| formula | symmetry | system | method | remark | result |
|---|---|---|---|---|---|
| non-crystalline InGaZnO4 formed by cooling at 3 kelvin per picosecond | - | Zn atom (bonded to 4 O at 1.85 to 2.14 Å), defect-free, quenched sample 6 | r²SCAN | such values missed their lab check; a learned potential made the glass | zinc-67 quadrupolar coupling C_Q 33.5 MHz; ηQ 0.32 |
| Al(CH3)3(a) → Al(CH3)2(a) + CH3(a) on chlorine-precovered molybdenum (321) at 7.2 Cl nm⁻² | - | 1.11 nm² cell | optB88-vdW//rev-vdW-DF2 | the same calculation in rev-vdW-DF2 missed its lab check on clean surfaces' barriers; the layer rearranges into a higher form than its reference, and a lower one may exist; the clean surface's value is doubtful | coverage-induced shift of the transition-state energy from its clean-surface value, both relative to the gas phase 1.95 eV |
| gaseous Ta(SiClF2)(CH3)3Cl | - | - | ωB97X-D3(BJ) | - | molecular dipole moment 4.04 D |
| uncoated rutile-phase TiO2(110) | - | ordered monolayer of the thiol C6H5F9S (R-SH → RS* + H*, R = 1H,1H,2H,2H-perfluorohexyl, H* on a surface anion), 2.09 molecules per nm², 2 per cell | rev-vdW-DF2 | not checked against measurements; sensitive to the slab's thickness | reaction energy per molecule relative to the uncoated surface and gas-phase molecules (negative = favorable) -1.37 eV; reaction energy per unit area relative to the uncoated surface and gas-phase molecules (negative = favorable) -2.9 eV/nm² |
| dimerized (100) face of Si0.5Ge0.5, each dimer carrying OH on its silicon atom and H on its germanium atom, with the OH groups zigzagging from side to side along the row | - | N atom (in C8H26N4Sn; bonded to 2 C and Sn; accepting an H bond from O) of reacted Sn(NMe2)4 (turned into C8H26N4Sn (with H2 from the slab, on Ge)), coverage 0.82 per nm² | PBEsol ΔSCF on r2SCAN+rVV10 geometries | its lab check passed, but had no case like this; one random arrangement of the alloy; other products may be lower | binding energy Eb of the nitrogen 1s level with respect to the vacuum level of the surface without adsorbates (calibrated to one measured line) 403.04 eV |
| gaseous Si(NMe2)2(OH) | - | name: bis(dimethylamido)(hydroxo)silicon | binary-encounter-Bethe (BEB) theory on G0W0 levels//ωB97X-D3(BJ) | this method missed its lab check | maximum total electron ionization cross section σ_max 22.7 Å² |
| Si dangling bond with mixed Ge/O/Si backbonding near the interface of a HfO2/SiO2 stack on Si0.75Ge0.25(001) pseudomorphic to Si | - | 0.6 Å into the Si0.75Ge0.25 from interface 1, the upper (001) face of Si0.75Ge0.25 against SiO2, total charge 0, reaction: Si-H + H2S → Si-SH + H2 | r2SCAN+rVV10 | one path at one site in one model; an end point may not be fully relaxed; the products have a lower arrangement; not checked against measurements | EFS relative to isolated neutral passivated site + H2S(g) -0.09 eV |
| C adatom on Si-terminated TaSi2(10-12) at an Si precoverage of 15.7 nm⁻² | - | 1.53 nm² cell | RPBE//rev-vdW-DF2 | the same calculation in rev-vdW-DF2 missed its lab check on clean surfaces; the surface itself rearranges; the layer rearranges into a lower form than its reference; an adsorbed state may be short-lived; the layer has a lower arrangement that the search missed; the layer is metastable | E_form using CH4 gas and H2 gas as references 2.34 eV |
| Pca2₁ ZrO2 with 3.12% V on cation sites and 1.56% N on anion sites | - | stress-free, one quasi-random Zr31VO63N cell, uniform polarization reversal with oxygen crossing the cation planes, through Pbcm | r²SCAN | the same calculation in r2SCAN+rVV10 missed its lab check; real films switch at far lower fields | intrinsic switching field from the maximum slope of the energy path, forward 13.5 MV/cm; backward intrinsic coercive field (maximum-slope estimate from the switching path) 13.4 MV/cm |
| gaseous IrCp(CO)(NCMe) | - | name: (acetonitrile)(carbonyl)(cyclopentadienyl)iridium | G0W0@ωB97X-D3(BJ)//ωB97X-D3(BJ) | not checked against measurements | binding energy of occupied level 7, counted from the highest, with levels of like energy grouped 12.2 eV; binding energy of occupied level 8, counted from the highest, with levels of like energy grouped 12.3 eV; binding energy of occupied level 9, counted from the highest, with levels of like energy grouped 13.3 eV; binding energy of occupied level 10, counted from the highest, with levels of like energy grouped 13.7 eV; binding energy of occupied level 11, counted from the highest, with levels of like energy grouped 14.5 eV; binding energy of occupied level 12, counted from the highest, with levels of like energy grouped 14.9 eV |
| 4H-SiC:Be (P63mc, [Be] = 3.0×10²¹ cm⁻³, 6.25% of C sites) | - | periodic array of neutral dopants, site beside 4 Si (quasi-cubic), at the undoped r2SCAN lattice, site symmetry 3m, no spin-orbit coupling | HSE06 on r2SCAN geometries | not checked against measurements; another form is close in energy, and other methods may prefer it; the valence band edge is ill-defined | calculated centroid of the majority-spin Be p-derived in-gap level, measured from the valence band maximum 0.58 eV; calculated lower edge of the majority-spin Be p in-gap level relative to the valence band maximum 0.20 eV; calculated E_top(Be p, majority spin, in gap) − E_VBM 0.83 eV; occupancy f of the majority-spin gap level with Be p character 100 %; share on Be of the majority-spin Be p level in the gap 29 % |
| layered hexagonal (held flat) AlN with Hf on 6.25% of the cation sites and compensating vacancies on 2.08% of the cation sites | - | clamped to the wurtzite phase's (0001) plane at +1% biaxial strain, one quasi-random Al44Hf3N48 cell | r2SCAN+rVV10 | - | average volume per cation 19.26 Å³; ratio of lattice constants c/a 1.396; mean biaxial stress (tension positive) -22.6 GPa |
| non-crystalline Al2O3 carrying 7.2 fluorine atoms per nm² of surface | - | surface Al atom (bonded to F and 3 O, and to O of the adsorbate; 1.5 Å below the adsorbate-free surface's top heavy atom) beside intact adsorbed AlMe2(OiPr), coverage 0.90 per nm² | HSE06 ΔSCF on r2SCAN+rVV10 geometries | its lab check passed, but had no case like this; one small patch, and a learned potential made the glass; the surface is metastable, as it has a lower form; a bond of the surface opens | aluminum 2p3/2 core-electron binding energy shift (ΔCEBE) from the same level in the substrate 0.40 eV |
| bixbyite In2O3 | Ia-3 | Rh_In, charge +1, spin 1/2, on the In site with 6 O at a mean 2.18 Å, about Ci symmetry, nucleus: O with 1 Rh at 1.99 Å and 3 In at 2.22 to 2.29 Å, 1.99 Å from the atom with the most spin, mean of 2 alike | PBEsol on HSE06 geometries | - | a_iso(¹⁷O) -3.32 MHz; A_dip(¹⁷O) (A∥ = A_iso + 2A_dip) -12.5 MHz; electric quadrupole interaction constant eQV_zz/h of O-17 -3.65 MHz; Voronoi atomic spin population ρ 0.079 electrons |
| B- and P-doped silica glass with B:P:Si = 3:2:14 (simulated as Si28B6P4O75) | - | reaction B-O + CH3OH → B-OCH3 + H-O of one molecule with one B-O bond, at one 1.38 Å bond picked for a low transition state, with the attacked B bonded to 3 O, and the leaving O to 1 B and 1 Si at an angle of 127° to the bond, at the transition state | r2SCAN+rVV10 | the glass is a bond-switching model | Bader charge on B at the site of attack 2.42 e; QTAIM charge of the leaving O atom -1.52 e; partial charge (Bader) on the molecule's O -1.33 e; Bader charge on the transferred H atom 0.64 e |
| the reaction HfCpCl3* → HfCpCl2* + Cl* on Hf/N-terminated HfN(100) | - | - | optB88-vdW//rev-vdW-DF2 | the same calculation in rev-vdW-DF2 missed its lab check | activation energy from the adsorbed reactant 0.30 eV; transition-state energy relative to the gas-phase reactant -3.37 eV |
| layered hexagonal (held flat) AlN with Mg on 16.7% of the cation sites and Zr on 16.7% of the cation sites | - | clamped to the wurtzite phase's (0001) plane at +3% biaxial strain, one quasi-random Al32Mg8Zr8N48 cell | HSE06 on r2SCAN+rVV10 geometries | this method missed its lab check | calculated E_gap (counting any defect levels) 1.75 eV |
| Ir(acac)3 on Ir(111) with 11.2 preadsorbed Al atoms per nm² | - | 1.61 nm² cell, acac: acetylacetonate | r2SCAN+rVV10//rev-vdW-DF2 | the same calculation in rev-vdW-DF2 missed its lab check on clean surfaces; the surface itself rearranges; the layer rearranges into a higher form than its reference, and a lower one may exist; the search may have missed a lower arrangement of the layer | energy of adsorption (negative = exothermic) -4.20 eV; change in adsorption energy relative to the clean surface (positive = weaker binding) -1.14 eV |
| aqueous-phase rupture of the Si-H bond of the Si model Si(SiH3)2F-H by OH⁻ accompanied by N(CH3)4⁺ | - | 3 further explicit waters, etchant at 1 mol/L, its parts already together, associative path | ωB97M-V/C-PCM//B3LYP-D4 | this method missed its lab check | Gibbs free energy barrier at 25 °C (largest rise from the reactants or any preceding minimum) 43.4 kJ/mol; log10 of the Eyring rate constant per bond (s⁻¹) at 25 °C and 1 M preassociated etchant 5.2 |
| a-In-Zn-O (cation ratio In:Zn = 1:3) | - | In atom (bonded to 5 O; 3.45 Å from the defect) at two interstitial H from a split H2 (charge 0; as one H on metal and a hydroxyl; the metals nearest to either H are Zn at 1.6 Å, Zn at 1.7 Å, Zn at 2.5 Å, Zn at 2.5 Å and In at 2.7 Å) | HSE06 on r2SCAN geometries | such values missed their lab check, which had only other elements; a learned potential made the glass; includes a lasting rearrangement of the glass | ¹¹⁵In nuclear quadrupole coupling constant (C_Q) 156 MHz |
| InP | F-43m | ordered alloy with Ge on 1 of 8 In sites, neutral In7GeP8 cell of symmetry F-43m, in shear on (111) along [11-2], other stresses relaxed | r²SCAN | - | elastic strain energy per atom at a shear strain of 1.4% 0.3 meV/atom; elastic strain energy per atom at a shear strain of 3.5% 2.1 meV/atom; elastic strain energy per atom at a shear strain of 7% 7.8 meV/atom; elastic strain energy per atom at a shear strain of 10.5% 16.4 meV/atom; elastic strain energy per atom at a shear strain of 14% 27.4 meV/atom; elastic strain energy per atom at a shear strain of 17.5% 40.6 meV/atom |
| α-quartz SiO2(0001) with 9.7 geminal silanols per nm² after addition of 4.2 HCl per nm² | - | recoil ejection of HCl from the surface, kick along the outward normal to the group HCl as a whole, which has no covalent bonds to the surface and whose H lies 0.93 Å below the highest atom, 1.44 nm² cell at 0 K, one trajectory after a recoil of 0.381 eV | r2SCAN molecular dynamics | may be off, as the trajectory didn't conserve energy well | normal translational energy of HCl at t = 35.8 fs 0.35 eV; normal translational energy of HCl at t = 74.8 fs 0.32 eV; normal translational energy of HCl at t = 113.8 fs 0.27 eV; normal translational energy of HCl at t = 157.3 fs 0.24 eV; normal translational energy of HCl at t = 203.8 fs 0.19 eV; normal translational energy of HCl at t = 254.8 fs 0.16 eV |
| Mn cluster with 2 atoms on H-covered Si(111), at one H per top Si atom | - | lowest form found, including any reaction with the surface | rev-vdW-DF2 | the same calculation in r2SCAN+rVV10 missed its lab check; it reacts with the surface, and a lower structure may well be missing; its magnetic state differs between methods | energy released per atom on forming the adsorbed cluster from free gas-phase atoms (positive if exothermic) 1.71 eV |
| HfZrO4 | Pc | Sr on Hf's site next to W on Hf's site, polar orthorhombic phase, Hf and Zr in alternate (001) planes, charge -2, spin 1, about C1 symmetry, nucleus: O with 2 Zr at 2.08 to 2.35 Å, 1 W at 2.12 Å and 1 Hf at 2.21 Å, 2.12 Å from the atom with the most spin | HSE | - | ¹⁷O principal hyperfine coupling constant (smallest in magnitude) 0.30 MHz; ¹⁷O principal hyperfine coupling constant (middle by magnitude) -3.19 MHz; largest-magnitude principal value of the ¹⁷O hyperfine tensor 5.38 MHz; A_iso^core(¹⁷O) 0.84 MHz |